First-principles data

crystal & symmetry & system & functional & remark & result \\
\hline
RbAu3BrICl2 & P4/mmm & - & PET-OMat-S (machine-learned potential) & doubtful: it relaxed to a cell whose proportions differ from the given one's by over 8% & lowest optical phonon at the zone centre (negative if imaginary) -90.98 cm⁻¹ \\
Ge$_{3}$Hf$_{3}$N$_{8}$ & #166 & - & SevenNet-l3i5 (machine-learned potential) & - & lowest optical phonon at the zone centre (negative if imaginary) -32.80 cm⁻¹ \\
Al$_{3}$PAsSb & #156 & - & PET-OMat-S (machine-learned potential) & - & lowest optical phonon at the zone centre (negative if imaginary) 52.38 cm⁻¹ \\
HfSSe & P21/m & +1.6% uniaxial strain along [001] & DFT (LDA) & - & lowest optical phonon at the zone centre (negative if imaginary) 56.75 cm⁻¹ \\
Cs$_{2}$LiGaH$_{4}$F$_{2}$ & #12 & - & DFT (PBEsol) & - & lowest optical phonon at the zone centre (negative if imaginary) 50.18 cm⁻¹; mean electronic relative permittivity 3.202; long-wavelength refractive index (mean over directions) 1.789 \\
WTe$_{2}$ (tungsten(IV) telluride) & - & 2D sheet, -0.5% biaxial strain in its plane & PET-OMAD-S (machine-learned potential) & - & lowest optical phonon at the zone centre (negative if imaginary) 120.1 cm⁻¹ \\
ordered Hg$_{0.5}$Zn$_{0.5}$Te & #160 & +3% biaxial strain in the (0001) plane & rev-vdW-DF2 & - & lowest optical phonon at the zone centre (negative if imaginary) 25.65 cm⁻¹ \\
zinc aluminate spinel & #227 & - & DFT (LDA) & - & lowest optical phonon at the zone centre (negative if imaginary) 194.3 cm⁻¹ \\
hcp germanium & - & - & DFT (PBEsol) & - & lowest optical phonon at the zone centre (negative if imaginary) 18.35 cm⁻¹ \\
zinc-blende Si$_{0.5}$Ge$_{0.5}$ & - & +1.12% shear strain between [110] and [001] & GFN1-xTB (tight binding) & - & lowest optical phonon at the zone centre (negative if imaginary) 329.6 cm⁻¹ \\
1T-platinum(IV) selenide & - & -2.25% biaxial strain in the (0001) plane, other dimensions held & DFT (LDA) & - & lowest optical phonon at the zone centre (negative if imaginary) 173.2 cm⁻¹ \\
lanthanum nickel aluminum oxide La$_{2}$NiAlO$_{6}$ & #123 & - & PET-OMat-S (machine-learned potential) & - & lowest optical phonon at the zone centre (negative if imaginary) -125.8 cm⁻¹ \\
lanthanum scandium antimonide LaScSb$_{4}$ & #38 & - & PET-OMat-S (machine-learned potential) & - & lowest optical phonon at the zone centre (negative if imaginary) -28.50 cm⁻¹ \\
hcp Ru & P63/mmc & +2.25% biaxial strain in the (0001) plane & rev-vdW-DF2 & - & lowest optical phonon at the zone centre (negative if imaginary) 191.4 cm⁻¹ \\
In$_{2}$GaSb$_{2}$As & #8 & - & DFT (PBE) & - & lowest optical phonon at the zone centre (negative if imaginary) 43.65 cm⁻¹ \\
Pb$_{2}$GeSe$_{3}$ & #164 & - & DFT (PBEsol) & - & lowest optical phonon at the zone centre (negative if imaginary) 15.90 cm⁻¹ \\
CdHg3STe3 & Pmm2 & +2.25% uniaxial strain along [100] & DFT (r2SCAN) & - & lowest optical phonon at the zone centre (negative if imaginary) 13.29 cm⁻¹ \\
BeBr2 & Ibam & - & MACE-MPA-0+D3(BJ) (machine-learned potential) & - & lowest optical phonon at the zone centre (negative if imaginary) 51.39 cm⁻¹ \\
HfZr2N3 & I4/mmm & - & MACE-MPA-0 (machine-learned potential) & - & lowest optical phonon at the zone centre (negative if imaginary) 106.6 cm⁻¹ \\
Pb$_{4}$S$_{2}$SeTe & #65 & - & DFT (PBE) & - & lowest optical phonon at the zone centre (negative if imaginary) -60.15 cm⁻¹ \\
intermetallic Al$_{2}$Cu & #139 & - & SevenNet-l3i5 (machine-learned potential) & - & lowest optical phonon at the zone centre (negative if imaginary) 147.9 cm⁻¹ \\
AlBN$_{2}$ & #156 & at 8 GPa & AM05 & - & lowest optical phonon at the zone centre (negative if imaginary) 300.6 cm⁻¹; mean electronic relative permittivity 4.883 \\
Li3Ag & Fm-3m & +2.4% biaxial strain in the (001) plane & DFT (r2SCAN) & - & lowest optical phonon at the zone centre (negative if imaginary) 162.0 cm⁻¹ \\
beta-lithium aluminide & - & +3% uniaxial strain along [001], other dimensions held & DFT (PBE) & - & lowest optical phonon at the zone centre (negative if imaginary) 245.5 cm⁻¹ \\